| compound | symmetry | method | calculated G0W0+SOC direct band gap [eV] | calculated direct QP gap minus fundamental QP gap (G_0W_0, SOC included) [eV] |
|---|---|---|---|---|
| thallium gallium telluride TlGaTe2 | I4/mcm, tetragonal | G0W0@r2SCAN (with r2SCAN's spin-orbit coupling added) | 1.06 | 0.00 |
| MoTe6O6F30 | P-1 | G0W0@r2SCAN (with r2SCAN's spin-orbit coupling added) | 5.38 | 0.00 |
| Ba2HfS4 | I4/mmm | G0W0@r2SCAN (with r2SCAN's spin-orbit coupling added) | 2.20 | 0.12 |
| barium hafnium oxide Ba3Hf2O7 | I4/mmm, tetragonal | G0W0@r2SCAN (with r2SCAN's spin-orbit coupling added) | 5.72 | 0.05 |
| rubidium indium telluride RbInTe | P6_3mc, hexagonal | G0W0@r2SCAN (with r2SCAN's spin-orbit coupling added) | 1.87 | 0.10 |
| rhombohedral AlBiO3 | R3c, rhombohedral | G0W0@r2SCAN (with r2SCAN's spin-orbit coupling added) | 3.96 | 0.06 |
| magnesium cadmium telluride MgCd4Te5 | I-4, tetragonal | G0W0@r2SCAN (with r2SCAN's spin-orbit coupling added) | 1.99 | 0.00 |
| GeSiTe3 | P-1, triclinic | G0W0@r2SCAN (with r2SCAN's spin-orbit coupling added) | 2.06 | 0.29 |
| VAsO4 | Pbcn | G0W0@r2SCAN (with r2SCAN's spin-orbit coupling added) | 4.59 | 0.00 |
| cadmium zinc sulfide CdZn3S4 | P-43m, cubic | G0W0@r2SCAN (with r2SCAN's spin-orbit coupling added) | 3.24 | 0.00 |
| PbPtBr6 | C2/c | G0W0@r2SCAN (with r2SCAN's spin-orbit coupling added) | 2.84 | 0.00 |
| Ag3PS4 | Pmn21 | G0W0@r2SCAN (with r2SCAN's spin-orbit coupling added) | 2.32 | 0.00 |
| magnesium zinc oxide MgZn2O3 | Cmc2_1, orthorhombic | G0W0@r2SCAN (with r2SCAN's spin-orbit coupling added) | 4.12 | 0.00 |
| cesium silver telluride CsAg3Te2 | C2/m, monoclinic | G0W0@r2SCAN (with r2SCAN's spin-orbit coupling added) | 1.14 | 0.00 |
| barium lutetium oxide BaLu2O4 | Cmcm, orthorhombic | G0W0@r2SCAN (with r2SCAN's spin-orbit coupling added) | 4.94 | 0.09 |
| Ga4TeSe3 | P6_3mc, hexagonal | G0W0@r2SCAN (with r2SCAN's spin-orbit coupling added) | 1.52 | 0.00 |
| Ca2Ge | Pnma | G0W0@r2SCAN (with r2SCAN's spin-orbit coupling added) | 0.92 | 0.00 |
| Ti3GeO8 | P2/m, monoclinic | G0W0@r2SCAN (with r2SCAN's spin-orbit coupling added) | 3.37 | 0.00 |
| AgMgGaSe3 | Cm | G0W0@r2SCAN (with r2SCAN's spin-orbit coupling added) | 1.63 | 0.04 |
| Ca5Si2N6 | C2/m | G0W0@r2SCAN | 4.41 | 0.14 |
| Sb2TeS2 | Pnma, orthorhombic | G0W0@r2SCAN (with r2SCAN's spin-orbit coupling added) | 1.19 | 0.04 |
| lead platinum sulfide PbPtS | P2_13, cubic | G0W0@r2SCAN (with r2SCAN's spin-orbit coupling added) | 0.65 | 0.33 |
| Al5As3Se3 | Pmm2, orthorhombic | G0W0@r2SCAN (with r2SCAN's spin-orbit coupling added) | 2.65 | 0.00 |
| bismuth indium sulfide BiIn3S4 | Cc, monoclinic | G0W0@r2SCAN (with r2SCAN's spin-orbit coupling added) | 1.21 | 0.02 |